DFT results

Co solute at the CSL-matched Cu(111)‖Mo(110) interface, solute coverage 1 atom per 1.11 nm², 10:8 coincidence cell, 5.3° rotation, Mo strained 0.3% and -1.7% by r2SCAN meta-GGA (remark: not checked against measurements; an idealized interface, with no sites tried inside the Mo; the conductor would break within itself first) → free-surface segregation energy from a substitutional site in bulk Cu (negative if bound) (solute on the Cu fracture surface) 0.01 eV
step Rh(acac)3* → Rh(acac)2* + acac* on the (211) face of rhodium precovered by 1.1 acetylacetonate adsorbates per nm², 1.78 nm² cell, acac: acetylacetonate by optB88-vdW//rev-vdW-DF2 (remark: the same calculation in rev-vdW-DF2 missed its lab check on clean surfaces' barriers; DFT didn't follow the whole path) → activation barrier from the adsorbed reactant 1.37 eV
clean Ru(0001), C atom (bonded to 3 H and C; one of 6 alike) of intact adsorbed SiH2(NHtBu)2, adsorption density 0.63 nm⁻² by RPBE ΔSCF on r2SCAN+rVV10 geometries (remark: not checked against measurements; at best metastable, as a reacted form is lower) → core-level C 1s binding-energy shift (relative to C bonded to 3 H and C in gaseous SiH2(NHtBu)2, after adding the adsorbate-free surface's work function) -0.48 eV
amorphous mixed oxide of indium, gallium and zinc in the atomic proportions 2:1:3, In atom (bonded to 5 O; 3.08 Å from the defect) (the higher in shift of 2 such) at an O vacancy with one H 3.6 Å away (charge -1; as H on metal; the missing O was bonded to 1 In, 2 Ga and 1 Zn; the metals nearest to the vacant site are Ga at 1.3 Å, In at 1.7 Å, Zn at 2.7 Å, Ga at 3.1 Å and Zn at 3.3 Å) by r2SCAN meta-GGA (remark: not checked against measurements; a learned potential made the glass; metals trap two of the electrons, and in HSE06 such forms are almost never as stable as charge +1; without the cell's charged background, about 0.2 eV higher per unit of positive charge; with the core hole its sign may differ) → initial-state In 1s binding-energy shift (relative to its element's mean in the defect-free film) 0.03 eV, initial-state In 1s binding-energy shift (relative to the same atom without the defect) 0.10 eV
GaN(10-10) with all outermost Ga and N atoms singly capped by F and H respectively, etch step *GaF + HCl(g) → *GaF-Cl + H (on 1 N) (HCl splitting its H-Cl bond), simulation box with 0.99 nm² in-plane area by transition-state theory on RPBE//r2SCAN+rVV10 (remark: not checked against measurements) → log10 of the rate of crossing the barrier in s⁻¹ (from the gas at 1 Torr, per free site, 25 °C) -45.8, log10 of the rate of crossing the barrier in s⁻¹ (from the gas at 1 Torr, per free site, 250 °C) -25.1, log10 of the rate of crossing the barrier in s⁻¹ (from the gas at 1 Torr, per free site, 600 °C) -14.0
SiH2Cl2 adsorbed on GaAs(100)-(2×2), ending in As dimers with one H each, molecular adsorption, coverage 0.78 nm⁻² by r2SCAN+rVV10 (remark: not checked against measurements) → adsorption energy (negative if bound) -0.41 eV
lone Au ad-atom on Ir(110) by DFT (PBEsol) → distance to the nearest Ir atom (at its lowest site) 2.69 Å, height above the clean surface's outermost atom (at its lowest site) 1.41 Å, Bader charge (at its lowest site) -0.16 e, magnitude of its Hirshfeld spin moment (at its lowest site) 0.00 μB
sphalerite (zinc sulfide), substitutional phosphorus on the zinc site (P_Zn), dopant-favourable growth limit, (Δμ_P, Δμ_Zn) = (0, -1.58) eV with respect to the elements by r2SCAN with HSE06 band edges (remark: an unsure finite-size correction; not checked against measurements) → formation energy with Fermi level at valence band top (charge +3) -0.67 eV, formation energy with Fermi level at valence band top (charge -3) 11.94 eV
an antiparallel bilayer of MgBr2 in AbC AcB stacking, sites lettered from the bottom, anions in capitals by HSE06 on r2SCAN+rVV10 geometries (remark: not checked against measurements) → mean electrostatic potential at the upper layer's atoms minus the lower's -3.9 mV
gas-phase silylation Pt(CH3)3Cp + SiH4 → Pt(SiH3)(CH3)2Cp + CH4 by transition-state theory with Eckart tunneling on ωB97M-V//ωB97X-D3(BJ) (remark: not checked against measurements; part of the path wasn't followed, so the barrier may be higher; a lower saddle may exist; one step's saddle wasn't found in DFT) → log10 of the rate constant in cm³ molecule⁻¹ s⁻¹ (100 °C, high-pressure limit) -35.8, log10 of the rate constant in cm³ molecule⁻¹ s⁻¹ (200 °C, high-pressure limit) -31.2, log10 of the rate constant in cm³ molecule⁻¹ s⁻¹ (300 °C, high-pressure limit) -28.2, log10 of the rate constant in cm³ molecule⁻¹ s⁻¹ (400 °C, high-pressure limit) -26.0
baddeleyite (zirconia), defect pair of substitutional carbon on the oxygen site and substitutional strontium on the zirconium site (C_O–Sr_Zr), charge -1, spin 1/2, on the O site with 3 Zr at a mean 2.09 Å, about C1 symmetry, nucleus: Zr with 6 O at 2.04 to 2.32 Å and 1 C at 2.27 Å, 2.27 Å from the atom with the most spin by r2SCAN on HSE06 geometries → net spin on the atom (in its Voronoi cell) 0.012 electrons
an extra S atom in amorphous Ti35Si22N43, in one cell, at the highest saddle of the easiest endless path, with nearby atoms Ti 2.29, Ti 2.30, Si 2.39, Ti 2.46, Si 2.59 Å away by r2SCAN meta-GGA (remark: a learned potential made the glass) → Bader charge of S -1.19 e, rough partial volume of S 22.6 Å³, largest displacement of a host atom (one of Si) 1.99 Å
monoclinic hafnium oxide, defect pair of substitutional titanium on the hafnium site and substitutional yttrium on the hafnium site (Ti_Hf–Y_Hf), charge 0, spin 1/2, about C1 symmetry, nucleus: Hf with 7 O at 2.00 to 2.30 Å, 2.17 Å from the atom with the most spin by HSE06 hybrid DFT (remark: a lower, rearranged state exists; the isotropic part lacks core polarization) → principal ¹⁷⁷Hf hyperfine value (smallest in size) -18.4 MHz, principal ¹⁷⁷Hf hyperfine value (middle in size) -20.5 MHz, principal ¹⁷⁷Hf hyperfine value (largest in size) -21.4 MHz
NbI4–I bond-breaking step NbI5* → NbI4* + I* on Si-terminated NbSi2(10-12) with 6.5 CH3 nm⁻² preadsorbed, slab area 1.53 × 10⁻¹⁴ cm² per cell by r2SCAN+rVV10//rev-vdW-DF2 (remark: the same calculation in rev-vdW-DF2 missed its lab check on clean surfaces' barriers; the surface itself rearranges; includes a transfer of charge that depends on the cell, and is probably overstated; the barrier may be far too high, as the path may not begin at the reactant's lowest pose; the layer rearranges into a higher form than its reference, and a lower one may exist; may include a further rebuilding of the surface) → activation barrier from the adsorbed reactant 2.35 eV
ferroelectric o-phase (Pca21) ZrO2 (001) layer between two grounded N-terminated TiN (111) contacts, monodomain film of 8 cation layers, rocksalt TiN electrodes strained to the film lattice, sharp interfaces, P relative to cubic fluorite by RPBE on r2SCAN+rVV10 geometries (remark: not checked against measurements; an electrode reconstructed) → out-of-plane electric field in the film (negative if it opposes the polarization) 8.9 MV/cm
homogeneous gas-phase silylation step SiH3N(CH3)2 + Si2Cl6 → SiH3SiCl3 + SiCl3N(CH3)2 by r2SCAN-D4//ωB97X-D3(BJ) (remark: not checked against measurements) → reaction enthalpy at 298 K -36.0 kJ/mol
zinc-blende AlP (space group F-43m), Bi on Al's site by HSE06 hybrid DFT → highest stable charge 2 e, lowest stable charge 0.00 e
amorphous indium-zinc oxide (1:2 In:Zn), O atom (bonded to 2 In and 2 Zn; 3.01 Å from the defect) at interstitial H (charge -1; as H on metal; nearest metals Zn at 1.6 Å, Zn at 1.7 Å, Zn at 3.2 Å, Zn at 3.2 Å and Zn at 3.2 Å) by HSE06 on r2SCAN geometries (remark: such values missed their lab check; a learned potential made the glass; usually not the lowest form at this charge) → quadrupole coupling C_Q of ¹⁷O -2.09 MHz
clean (100) facet of ZrN, ordered monolayer of the phosphonic acid C18H39O3P (R-PO(OH)2 → RPO3H* + ½ H2, R = octadecyl), surface density 3.18 molecules per nm², 1 in each cell by r2SCAN+rVV10 on rev-vdW-DF2 geometries (remark: this kind of calculation missed its lab check; such changes were mostly too negative) → change in work function on coating 0.27 eV
substitutional gallium (Ga_Al) near the interface in an amorphous Al2O3-on-InGa3Zn2O8 stack, both layers amorphous, interface 2, depth 0.3 Å into a-Al2O3, 4 oxygen neighbors by HISS (remark: one site in one model; shallow levels aren't counted) → stable charge with the Fermi level at the VBM of amorphous InGa3Zn2O8 2 e, stable charge with the Fermi level at the CBM of amorphous InGa3Zn2O8 0.00 e
the transition state of the gas-phase protolysis AlH(CH3)2 + CH3CH(CH3)OH → Al(CH3CH(CH3)O)(CH3)2 + H2, singlet path by ωB97X-D3(BJ) → H-H distance (forming bond) 1.06 Å, H-H Mayer bond order (forming bond) 0.43
gas-phase reaction Ag(iPr-amd) + H2O → Ag(OH) + HiPr-amd, iPr-amd: N,N'-diisopropylacetamidinato by transition-state theory on ωB97M-V//PBE0-D3(BJ) (remark: not checked against measurements; the saddle lies below the separated products; the reactants first form a complex; the barrier from the reactants' complex may be much higher) → log10 of the rate per molecule in s⁻¹ under 100 Pa of the co-reactant (200 °C) 2.4
Ni(CH3C(CH2)CH3)(tmeda)Cl adsorbed on Al-terminated Ni2Al3(10-11), tmeda: tetramethylethylenediamine by r2SCAN+rVV10//rev-vdW-DF2 (remark: the same calculation in rev-vdW-DF2 missed its lab check; may include the slab's own magnetism; a pose with a barely broken bond is lower; some starts fell apart, so it may be short-lived) → formation energy (against Ni(s), CH4(g), NH3(g), HCl(g) and H2(g)) 7.87 eV
amorphous In-Zn oxide (In:Zn = 2:1), O atom (bonded to 4 In; 2.78 Å from the defect) at an O vacancy holding two H (charge 0; as two H on metals; the missing O was bonded to 4 In; nearest metals In at 1.9 Å, In at 2.1 Å, In at 2.4 Å, In at 2.6 Å and In at 3.4 Å) by r2SCAN meta-GGA (remark: such values missed their lab check; a learned potential made the glass) → quadrupole coupling C_Q of ¹⁷O -2.59 MHz, field-gradient asymmetry η 0.52
O diffusion in bulk Mo by DFT (PBEsol) (remark: the same calculation in r2SCAN missed its lab check; the path in the bulk is nearly flat, and its top is unsure) → activation energy including any defect formation 0.07 eV
titanium disilicide (TiSi2) (space group Cmcm, #63), interstitial chlorine diffusion, chlorine substitutes for and ejects a lattice silicon atom during migration, along [001], where diffusion is fastest by RPBE + harmonic transition-state theory on rescaled r2SCAN geometries and vibrations (remark: not checked against measurements; one hop wasn't confirmed by a DFT saddle, so a barrier may be higher; most of the impurity would be trapped at vacancies, so a measured diffusivity would be lower; reaching this path from the most stable site may cost more) → log10 of the diffusivity in m²/s (100 °C) -16.8, log10 of the diffusivity in m²/s (400 °C) -11.9, log10 of the diffusivity in m²/s (800 °C) -9.6, activation energy of diffusion (Arrhenius slope at 400 °C) 0.82 eV, log10 of the diffusion prefactor D0 in m²/s (400 °C) -5.8
α-quartz silica (space group P3221, #154), defect pair of substitutional aluminum on the silicon site and a vacancy on the oxygen sublattice (Al_Si–V_O), spin state with total moment 1 μB for defect charge 0 and 0 μB for defect charge -1 by DD-r2SCAN (remark: one charge is never the lowest (negative U); such values missed their lab check) → vertical emission energy if radiative (electron capture at charge 0) 2.80 eV, vertical photoionization energy (electron release from charge -1) 7.08 eV, vertical emission energy if radiative (hole capture at charge -1) 3.50 eV, vertical photoionization energy (hole release from charge 0) 7.78 eV
ditantalum silicide (Ta2Si) (space group I4/mcm, #140) by PBEsol + non-self-consistent spin-orbit coupling on rescaled r2SCAN geometries (remark: not checked against measurements) → bulk ballistic conductance per area at 300 K (along [100]) 0.257 ×10¹⁵ S/m²
3C-silicon carbide (space group F-43m, #216), defect pair of substitutional phosphorus on the silicon site and a vacancy on the carbon sublattice (P_Si–V_C), 3C polytype, charge +2, spin 1/2, about C3v symmetry, nucleus: Si with 4 C at 1.87 to 1.91 Å, 3.03 Å from the atom with the most spin, mean of 3 alike by PBEsol on HSE06 geometries → net spin on the atom (in its Voronoi cell) 0.018 electrons
amorphous indium-zinc oxide (5:1 In:Zn), O atom (bonded to 4 In; 3.33 Å from the defect) at an O vacancy (charge 0; the missing O was bonded to 3 In; nearest metals In at 1.7 Å, In at 1.8 Å, In at 2.1 Å, In at 3.5 Å and In at 3.8 Å) by LAK on r2SCAN geometries (remark: such values missed their lab check; a learned potential made the glass; it may ionize in a larger cell) → quadrupole coupling C_Q of ¹⁷O -2.38 MHz
diffusion of the pair of substitutional Cu and a vacancy on Si sites along the (114)[1-10] symmetric tilt grain boundary in C11b MoSi2 by RPBE (remark: not checked against measurements) → migration barrier (along [1-10]) 1.55 eV, migration barrier (along [22-1]) 3.58 eV, migration barrier in the easiest direction minus the bulk's 1.06 eV, migration barrier in the easiest direction minus the bulk's, plus the segregation energy -2.30 eV
Si3N4 (space group P31c), α-Si3N4-type structure, in shear on (0001) along [11-20], other stresses relaxed by r2SCAN meta-GGA (remark: the indices depend on the axes' setting, which may be turned 180° about c from the usual one; on a k-mesh that may miss the band edges) → computed band gap (at 0% shear strain) 5.34 eV, computed band gap (at 1.4% shear strain) 5.31 eV, computed band gap (at 3.5% shear strain) 5.23 eV, computed band gap (at 7% shear strain) 5.06 eV, computed band gap (at 10.5% shear strain) 4.85 eV, computed band gap (at 14% shear strain) 4.62 eV